crystal; symmetry; case; theory; remark; result
Ba3Bi2C7; I4/mmm, No. 139; -; PBEsol; -; density of states within about 0.4 eV of the Fermi level 0.803 states/eV per atom
HgMgSe2; Cmc21, No. 36; at the lattice parameters of CdMgSe2; HSE06; -; calculated band gap 1.25 eV
VCo7; P-6m2, No. 187; -; SevenNet-l3i5 (machine-learned potential); without LO-TO splitting; top optical phonon 298 cm⁻¹
InGaBi2; R3m, No. 160; at the lattice parameters of InGaSb2; r2SCAN; -; calculated band gap 0.00 eV